The (11-20) face of gold nickel antimonide (AuNiSb2) (P-3m1) (d_slab = 4.2 Å) was studied in DFT-PBE, where its avg. NN distance r_NN equals 2.543 Å, its slab thickness between the outermost nuclei equals 2.565 Å and its minimum nearest-neighbour distance equals 2.485 Å.

Within DFT-PBE, the (010) face of WGeSi (Cmmm) (d_slab = 12.1 Å) is found to have an avg. NN distance r_NN of 2.604 Å, a slab thickness between the outermost nuclei of 11.38 Å and a minimum nearest-neighbour distance of 2.434 Å.

Within DFT-PBE, the (11-20) face of InAl4P3As2 (R3m) (d_slab = 8.0 Å) is found to have an avg. NN distance r_NN of 2.393 Å, a slab thickness between the outermost nuclei of 6.849 Å and a minimum nearest-neighbour distance of 2.331 Å.

The (100) face of iridium platinum germanide (IrPtGe2) (Pmn21) (d_slab = 7.3 Å) was studied in DFT (LDA), where its avg. NN distance r_NN equals 2.418 Å, its slab thickness between the outermost nuclei equals 5.693 Å and its minimum nearest-neighbour distance equals 2.392 Å.

Within DFT-PBEsol, the (100) face of hafnium titanium silicide (HfTiSi2) (Pmn21) (d_slab = 5.5 Å) is found to have an avg. NN distance r_NN of 2.482 Å, a slab thickness between the outermost nuclei of 3.933 Å and a minimum nearest-neighbour distance of 2.389 Å.

Within DFT-PBE, the (001) face of Al4GeO8 (C2/m) (d_slab = 7.6 Å) is found to have an avg. NN distance r_NN of 1.797 Å, a slab thickness between the outermost nuclei of 6.787 Å and a minimum nearest-neighbour distance of 1.730 Å.

The (001) face of zinc sulfide (ZnS) (P42/mnm) (d_slab = 11.4 Å) was studied in DFT-r2SCAN, where its avg. NN distance r_NN equals 2.269 Å, its slab thickness between the outermost nuclei equals 9.871 Å and its minimum nearest-neighbour distance equals 2.234 Å.

The (11-20) face of TiSi3C4 (P3m1) (d_slab = 7.8 Å) was studied in DFT-PBEsol, where its avg. NN distance r_NN equals 1.851 Å, its slab thickness between the outermost nuclei equals 6.691 Å and its minimum nearest-neighbour distance equals 1.776 Å.

A (10-10)-oriented film of GaAl intermetallic (≈8-Å-thick layer, film plane {211} in the underlying cubic frame, outermost Al exchanged for In) was studied in DFT-PBEsol, where its avg. NN distance r_NN equals 2.791 Å, its thickness t measured between outermost atomic centres equals 7.812 Å and its distance from a substituted site to the nearest host atom in the film equals 2.946 Å.

Within DFT-PBEsol, the (0001) face of hexagonal sodium bismuthide (P63/mmc) (d_slab = 19.3 Å) is found to have an avg. NN distance r_NN of 3.156 Å, a slab thickness between the outermost nuclei of 17.45 Å and a minimum nearest-neighbour distance of 3.122 Å.

Within DFT-PBEsol, the (010) surface of HfTaSi (Ima2) (12.6 Å film) is found to have an avg. NN distance r_NN of 2.615 Å, a slab thickness between the outermost nuclei of 11.23 Å and a minimum nearest-neighbour distance of 2.447 Å.

Within DFT-PBE, the (11-20) face of BeGePAs (R3m) (d_slab = 9.5 Å) is found to have an avg. NN distance r_NN of 2.234 Å, a slab thickness between the outermost nuclei of 8.190 Å and a minimum nearest-neighbour distance of 2.153 Å.